formula; symmetry; case; theory; remark; result
CH₃C(C)CH₂* on Al-terminated Al₃Ta(110); -; -; r2SCAN+rVV10//rev-vdW-DF2; the same calculation in rev-vdW-DF2 missed its lab check; E_form using CH₄ gas and H₂ gas as references 4.63 eV
gas-phase reaction GaMe2(NSi2H6) → GaMe2 + NSi2H6; -; NSi2H6: disilylamido; ωB97M(2)//PBE0-D3(BJ); not checked against measurements; ΔH_diss(298 K) of the bond 430.4 kJ/mol
yttrium aluminum garnet (Y₃Al₅O₁₂); -; Znᵢ center; DD-RSH-CAM; "a further charge may be stable; a lower state may be missing; this method missed its lab check"; "most positive thermodynamically stable charge state 2 e; lowest stable defect charge state 0.00 e"
SiCl₂CH₃* → CH₃* + SiCl₂* on the Si-terminated (10-11) surface of hexagonal MoSi₂; -; -; rev-vdW-DF2; this method missed its lab check; activation barrier relative to the adsorbed reactant 0.60 eV
non-crystalline In–Ga–Zn oxide with [In]:[Ga]:[Zn] = 1:4:1; -; Ga atom (bonded to 4 O at 1.84 to 1.89 Å) (the lower in coupling of 2 such), melt-quench model no. 2, without defects; HSE06 on r2SCAN geometries; "such values missed their lab check; a learned potential made the glass"; ⁷¹Ga QCC (C_Q) -18.5 MHz
gaseous InMeCl2; -; name: dichloro(methyl)indium; ωB97M-V//ωB97X-D3(BJ); -; "In 5s AO contribution to the excess-electron MO (optimized anion) 32 %; In 5p AO contribution to the excess-electron MO (optimized anion) 30 %; Cl 3p AO contribution to the excess-electron MO (optimized anion) 15 %; C 2p AO contribution to the excess-electron MO (optimized anion) 11 %; fraction of the excess-electron orbital not spanned by the occupied free-atom shells at the anion equilibrium geometry 8 %; root-mean-square (RMS) radius of the orbital occupied by the extra electron in the geometry-optimized anion 2.1 angstrom"
(11-20)-cut slab of B4 (wurtzite, P63mc) AlN with 10 cationic layers and vacuum on both sides; -; NH₃ adsorbed on both faces, 1 per 27 Å² on each; r2SCAN+rVV10; not checked against measurements; "effective coordination number in cation layer 1 from the surface, averaged over both faces 3.5; effective coordination number in cation layer 2 from the surface, averaged over both faces 4.0; effective coordination number in cation layer 3 from the surface, averaged over both faces 4.0; effective coordination number in cation layer 4 from the surface, averaged over both faces 4.0; effective coordination number in cation layer 5 from the surface, averaged over both faces 4.0"
interstitial H in amorphous In-Ga-Zn oxide (In:Ga:Zn = 10:1:1); -; charge -1, with H bonded to Zn at 1.85 Å, Ga at 1.97 Å, In at 2.08 Å, and 2.44 Å from the nearest O; r2SCAN; "a learned potential made the glass; this method's wavenumbers just missed their lab check"; "highest hydrogen mode frequency, harmonic 1122 1/cm; QTAIM charge of H -0.51 e"
gas-phase reaction TiBr(OMe)3 → Ti(OMe)3 + Br; -; -; CCSD(T)//PBE0-D3(BJ); -; ΔH_diss(298 K) of the bond 356.9 kJ/mol
thermal ALD of CoSi on Co/Si-terminated CoSi(100) using CpCo(CO)2 followed by SiH₃CH₃; -; doses: 10 Pa for 2 s then 100 Pa for 10 s, with 5 s purges; a mean-field microkinetic model on RPBE//rev-vdW-DF2 (worse than guessing on published processes); "this model missed its lab check; growth from the precursor alone may be false; the model has no sink for the precursor's carbon, so any that stays limits growth; no growth of CoSi, with solid C favoured; that may be false, as this functional puts deposition too far uphill; not yet steady"; "net Co deposition per ALD cycle at 100 °C 0.00 atoms/nm²; net Si deposition per ALD cycle at 100 °C 0.0063 atoms/nm²; net Co deposition per ALD cycle at 200 °C 0.00 atoms/nm²; net Si deposition per ALD cycle at 200 °C 0.00 atoms/nm²"
diamond-cubic Ge; Fd-3m; Rh_Ge center; r2SCAN with HSE06 band edges; "a further charge may be stable; this method missed its lab check"; lowest stable defect charge state -1 e
the gas-phase dissociative ionization e⁻ + CoO(OH) → CoO⁺ + OH + 2 e⁻; -; -; ωB97M-V//ωB97X-D3(BJ); not checked against measurements; 0 K thermochemical threshold energy 12.50 eV
lithium–zirconium neutral-atom pair in isolation; -; lowest-lying state found, unrestricted orbitals; scalar-relativistic r2SCAN; -; ⟨S²⟩ at 2.4 Å 3.84
β-Si₃N₄(0001) functionalized with NH₂ at 6.0/nm² and NH at 6.0/nm²; -; "band of the Si-N stretch of NH2 bonded to Si (mixed with the motion of the slab's own bonds; 3 modes per cell) at the reacting site before the step N-H* + Hf(OMe)4 → N-Hf(OMe)3* + MeOH, simulation cell of 1.5 nm²"; r2SCAN+rVV10; such values missed their lab check in r2SCAN+rVV10; "lowest harmonic normal-mode frequency within the band 825 1/cm; harmonic wavenumber of the highest mode in the band 842 1/cm; harmonic frequency (E ⊥ surface) 842 1/cm; harmonic frequency ω as probed by a surface-parallel IR field 833 1/cm"
Σ5 (310)[001] symmetric tilt coincidence-site-lattice boundary in CsCl-type RhAl with Cu occupying the Al site; -; one solute per 0.84 nm² of boundary area; PBEsol; not checked against measurements; min E_seg vs. substitutional solute in bulk RhAl (E_seg < 0: segregation favored) -0.22 eV
amorphous SiO₂ with 4.1 OH per 100 Å² of surface; -; "reaction O-H* + MoCl5 → O-MoCl4* + HCl at a full inhibitor layer of trimethoxy(phenyl)silane (bound by SiPh(OMe)3 + H* → SiC8H11O2* + CH4O; 2.1 per nm²), less one molecule per cell,, supercell area of 1.45 nm²"; HSE06-D3(BJ)//r2SCAN+rVV10; "not checked against measurements; one patch of a glass that a learned potential made; the reference layer relaxed to a lower form; the slab has a lower form"; "energy of the transition state with respect to the separated reactants -0.03 eV; energy barrier with respect to the adsorbed state 1.30 eV; increase in TS energy caused by the inhibitor, relative to the uninhibited surface, each at its best site 0.48 eV; energy of the adsorbed products relative to the separated reactants -1.02 eV; overall reaction energy, separated reactants to separated products -0.66 eV"
polar orthorhombic (Pca21) Hf₀.₅Zr₀.₅O₂ with La on 6.25% of the cation sites and compensating vacancies on 1.56% of the O sites; -; biaxially strained (-2%) (111) film, single Hf₁₅Zr₁₅La₂O₆₃ SQS, coherent polarization reversal, O-crossing path through Pbcm (cation planes traversed); LDA; not checked against measurements; "activation barrier for ferroelectric switching 123.8 meV per formula unit; ΔE between final and initial polarization states, E_final − E_initial, with dopants kept on their original sites 10.5 meV per formula unit; ½ΔP on switching, c-axis component 63.6 μC cm⁻²"
an isolated pair of neutral As and W atoms; -; lowest electronic state found, relative to the separate atoms; scalar-relativistic r2SCAN; "not checked against measurements; lacks spin-orbit coupling, which matters here"; "energy relative to the separated atoms at R = 1.6 Å 9.621 eV; energy relative to the separated atoms at R = 1.8 Å 0.739 eV; energy relative to the separated atoms at R = 2 Å -2.620 eV; energy relative to the separated atoms at R = 2.2 Å -3.437 eV"
helium–cesium neutral-atom pair in isolation; -; zero of energy at infinitely separated atoms, lowest electronic state obtained; scalar-relativistic ωB97M-V; not checked against measurements; "energy relative to the separated atoms at R = 1.4 Å 9.528 eV; energy relative to the separated atoms at R = 1.5 Å 7.002 eV; energy relative to the separated atoms at R = 1.6 Å 5.115 eV; energy relative to the separated atoms at R = 1.8 Å 2.682 eV; energy relative to the separated atoms at R = 2 Å 1.386 eV; energy relative to the separated atoms at R = 2.2 Å 0.718 eV"
anatase TiO2; I41/amd; Re on Ti's site; r2SCAN with HSE06 band edges; -; "zero-phonon energy for hole capture at a centre of charge +2 2.28 eV; structural relaxation energy after a defect of charge +2 captures a hole 0.86 eV; average vibrational quantum for hole capture by a center of charge +2 79 meV; lower bound on the HR factor for hole capture at charge +2 10.8; classical energy barrier for hole capture by multiphonon emission at charge +2 0.59 eV; emission FWHM at room temperature for hole capture in charge state +2 0.64 eV"
thermal ALD of NiSi2 on Si-terminated NiSi2(111) from Ni(PF3)4, then Si3H8; -; doses: 10 Pa for 2 s then 100 Pa for 10 s, with 5 s purges; a mean-field microkinetic model on RPBE//rev-vdW-DF2 (worse than guessing on published processes); "this model missed its lab check; no growth of NiSi2; that may be false, as this functional puts deposition too far uphill"; "net Ni deposition per ALD cycle at 400 °C 0.00 atoms/nm²; net Si deposition per ALD cycle at 400 °C 0.00 atoms/nm²"
one lithium atom on free-standing monolayer 1H-WSe₂ with oxygen in place of one selenium of the upper face; -; adsorption from the upper side, 81 sheet atoms per supercell; HSE06+rVV10 on r2SCAN+rVV10 geometries; the spin state depends on the k-mesh; "E_HOMO − E_vac (atom side) -3.56 eV; E_LUMO − E_vac (atom side) -3.29 eV"
monoclinic HfO2; P21/c; Al migration by the interstitial mechanism, path: the lowest for long-range travel within one plane, charge +3; HSE06; not checked against measurements; "E_mig 2.45 eV; pressure derivative of the migration barrier, dE_m/dP 1.6 Å³; slope of migration energy vs. tensile biaxial strain in the (001) plane -89 meV/%; dE_m/dε (uniaxial stress ∥ [100], tensile ε > 0) 65 meV/%"
PtSn4; Ccce; r2SCAN structure, axes c < a < b; r2SCAN + Boltzmann transport with a constant mean free path; "this method missed its lab check; the bands' parts of the mean Hall coefficient nearly cancel, so unequal scattering could change even its sign"; "Hall carrier concentration nH at 295 K (from the magnitude of the mean RH) 2.50 ×10²² cm⁻³; Hall-effect mobility at 295 K per nm of carrier mean free path 0.994 cm²/Vs"
aqueous-phase scission of the germanium–oxygen bond in GeF₃-OGe(OH)₃ (a molecular model for GeO₂) by H₃PO₄; -; 1 M etchant, 3 more waters treated explicitly, associative channel; LC-ωPBE-D3(BJ)/SMD//B3LYP-D4; "this method missed its lab check; the change with temperature is unreliable"; "per-bond log10 TST rate (rate in s⁻¹) for 1 M etchant at T = 80 °C 5.5; per-bond log10 TST rate (rate in s⁻¹) for 1 M etchant at T = 160 °C 6.8"
the aqueous cleavage of the Si-Cl bond of SiH3-Cl by HF2⁻; -; 3 further explicit waters, etchant at 1 mol/L, associative path; ωB97M-V/C-PCM//B3LYP-D4; "this method missed its lab check; the change with temperature is unreliable; rough, as its top isn't a saddle"; per-bond log10 TST rate (rate in s⁻¹) for 1 M etchant at T = 80 °C 7.5
the aqueous cleavage of the Si-O bond of Si(CH3)2(OH)-OSiH3 (a cluster model of a low-k organosilicate) by H3PO4; -; 3 further explicit waters, etchant at 1 mol/L, an alternative to the lowest path found, associative path; ωB97M-V/C-PCM//B3LYP-D4; this method missed its lab check; Δ‡G at 25 °C (greatest increase from the reactants or any preceding local minimum) 123.7 kJ/mol
Cl atom elimination from HfCl₂ upon gas-phase electron capture to leave the HfCl⁻ anion; -; -; CCSD(T)//ωB97X-D3(BJ); "not checked against measurements; spin-contaminated"; 0 K thermochemical threshold energy 4.78 eV
gas-phase reaction HfCl2(NH2)2 → HfCl(NH2)2 + Cl; -; -; a collision-limit estimate on ωB97M-V//PBE0-D3(BJ); not checked against measurements; "log10 of the upper-bound first-order rate constant (s⁻¹) in the high-pressure limit at 200 °C -40.7; log10 of the upper-bound first-order rate constant (s⁻¹) in the high-pressure limit at 300 °C -30.7; log10 of the upper-bound first-order rate constant (s⁻¹) in the high-pressure limit at 400 °C -23.7"
gas-phase addition MoO2(acac)2 + HCl → MoO(acac)2(OH)Cl; -; acac: acetylacetonate; ωB97X-D3(BJ); -; "net charge on the Mo atom in reactant 1 by Hirshfeld partitioning 0.93 e; second reactant's reacting H–Cl bond length 1.28 angstrom; MBO of the reacting H–Cl bond in reactant 2 0.99"
one Ca atom on defect-free freestanding single-layer GaSe; -; TS for passing through the sheet; r2SCAN+rVV10; -; "distance of the atom from the monolayer mid-plane 0.00 angstrom; Bader effective charge of Ca, positive for electron loss 1.34 e; Hirshfeld moment on Ca 0.00 μB; total magnetic moment 0 μB; minimum Ca–Ga distance 2.83 angstrom; minimum Ca–Se distance 2.87 angstrom"
CpH adsorbed on Al-terminated γ-TiAl(110); -; -; r2SCAN+rVV10//rev-vdW-DF2; "the same calculation in rev-vdW-DF2 missed its lab check; the slab's lower magnetic state isn't used"; "adsorption energy ΔE_ads (exothermic negative) -0.67 eV; E_form using CH₄ gas and H₂ gas as references 6.09 eV"